compound; system; functional; remark; common logarithm of an upper bound on the high-pressure-limit rate constant in s⁻¹ at 200 °C; common logarithm of an upper bound on the high-pressure-limit rate constant in s⁻¹ at 300 °C; common logarithm of an upper bound on the high-pressure-limit rate constant in s⁻¹ at 400 °C
gas-phase reaction Ge(iPrCp)2 → Ge(iPrCp) + iPrCp; -; a collision-limit estimate on r2SCAN-D4//PBE0-D3(BJ); not checked against measurements; -6.1; -1.3; 2.1
gas-phase reaction Co(CO)2(NO)(CNMe) → Co(CO)(NO)(CNMe) + CO; CNMe: methyl isocyanide; a collision-limit estimate on r2SCAN-D4//PBE0-D3(BJ); "not checked against measurements; the functionals disagree widely; the program warned about an electronic state"; -2.3; 1.3; 3.9
gas-phase reaction GeCl3(acac) → GeCl3 + acac; acac: acetylacetonato; a collision-limit estimate on PBE0-D3(BJ); not checked against measurements; -9.9; -4.5; -0.8
gas-phase reaction [La(SMe)3]2 → 2 La(SMe)3; -; a collision-limit estimate on ωB97M-V//PBE0-D3(BJ); not checked against measurements; -11.3; -6.0; -2.3
gas-phase reaction MoCl5(OMe2) → MoCl5 + Me2O; -; a collision-limit estimate on ωB97M-V//PBE0-D3(BJ); not checked against measurements; 10.8; 12.0; 12.8
gas-phase reaction Re(CO)4 → Re(CO)3 + CO; -; a collision-limit estimate on CCSD(T)//PBE0-D3(BJ); "not checked against measurements; the program warned about an electronic state"; -1.9; 1.7; 4.1
gas-phase reaction Zr(NMe2)2(OH)2 → Zr(NMe2)(OH)2 + NMe2; -; a collision-limit estimate on r2SCAN-D4//PBE0-D3(BJ); not checked against measurements; -17.5; -11.2; -6.8
gas-phase reaction Ti(NMe2)3(OSiH3) → Ti(NMe2)3 + OSiH3; -; a collision-limit estimate on PBE0-D3(BJ); not checked against measurements; -36.9; -27.2; -20.3
the gas-phase reaction V(SiMe3)4 → V(SiMe3)3 + SiMe3; -; a collision-limit estimate on r2SCAN-D4//PBE0-D3(BJ); not checked against measurements; 0.5; 3.7; 6.0
the gas-phase reaction Ti(C5Me5)(NH2)3 → Ti(C5Me5)(NH2)2 + NH2; -; a collision-limit estimate on ωB97M(2)//PBE0-D3(BJ); not checked against measurements; -18.0; -11.7; -7.2
gas-phase reaction Mo(CO)5(SMe2) → Mo(CO)4(SMe2) + CO; -; a collision-limit estimate on ωB97M-V//PBE0-D3(BJ); not checked against measurements; 2.2; 4.9; 6.9
the gas-phase reaction GeMe(NH2)3 → GeMe(NH2)2 + NH2; -; a collision-limit estimate on ωB97M(2)//PBE0-D3(BJ); not checked against measurements; -22.3; -15.1; -10.1
gas-phase reaction NiCp(allyl) → NiCp + allyl; -; a collision-limit estimate on ωB97M-V//PBE0-D3(BJ); "not checked against measurements; unsure, as CCSD(T) disagrees"; -10.7; -5.4; -1.6
the gas-phase reaction AlI2 → AlI + I; -; a collision-limit estimate on r2SCAN-D4//PBE0-D3(BJ); not checked against measurements; -5.9; -2.3; 0.3
the gas-phase reaction WF4(OH)2 → WF3(OH)2 + F; -; a collision-limit estimate on ωB97M-V//PBE0-D3(BJ); not checked against measurements; -31.7; -23.2; -17.3
gas-phase reaction SeHBr → SeH + Br; -; a collision-limit estimate on ωB97M(2)//PBE0-D3(BJ); not checked against measurements; -7.5; -3.6; -0.8